Q: What does r2SCAN+rVV10 give for TaC$_{10}$N$_{2}$H$_{10}$Cl$_{4}$ (space group C2/m)?
A: The electrons per atom (filled shells, C 2p) is 2.5, the band centre from the valence band top (filled shells, C 2p) is -5.98 eV, the electrons per atom (filled shells, Cl 3p) is 5.4 and the band centre from the valence band top (filled shells, Cl 3p) is -4.11 eV.

Q: What does r2SCAN meta-GGA give for PrMgGa (space group P$\bar{6}$2m)?
A: The electrons per atom (filled shells, Pr 5d) is 2.3, the band centre from the Fermi level (filled shells, Pr 5d) is -1.73 eV, the electrons per atom (filled shells, Ga 4s) is 1.3, the band centre from the Fermi level (filled shells, Ga 4s) is -6.22 eV, the electrons per atom (filled shells, Ga 4p) is 2.9 and the band centre from the Fermi level (filled shells, Ga 4p) is -1.65 eV.

Task: estimate the r2SCAN meta-GGA result for Y$_{2}$TiPt$_{3}$Ge$_{4}$ (space group P$\bar{4}$m2).
Answer: electrons per atom (filled shells, Y 4d) 2.0, band centre from the Fermi level (filled shells, Y 4d) -2.82 eV, electrons per atom (filled shells, Ti 3d) 2.9, band centre from the Fermi level (filled shells, Ti 3d) -1.81 eV, electrons per atom (filled shells, Pt 5d) 8.9 and band centre from the Fermi level (filled shells, Pt 5d) -4.15 eV

Task: estimate the r2SCAN+U+rVV10 result for CsWBr6 (space group R3m).
Answer: electrons per atom (filled shells, Cs 5p) 6.0, band centre from the valence band top (filled shells, Cs 5p) -6.84 eV, electrons per atom (filled shells, W 5d) 4.3, electrons per atom (filled shells, Br 4p) 5.3 and band centre from the valence band top (filled shells, Br 4p) -1.88 eV